Simulation summary

orthorhombic Se5Ta2 (Cmmm, No. 65)
functional: MS2
remark: doubtful: it includes the strain energy of another functional's geometry
enthalpy of formation: -0.3 eV per atom

rhombohedral As3Cd4K (R-3m, No. 166)
functional: PET-OMAD-S (machine-learned potential)
enthalpy of formation: -0.2 eV per atom

Ti2CrFeO6 (P1)
functional: PBE+U
enthalpy of formation: -2.8 eV per atom

rhombohedral N7Sc4Y3 (R-3m, No. 166), R-3m-type order, 14% pairs of dissimilar atoms
functional: DFT (r2SCAN)
enthalpy of formation: -2.0 eV per atom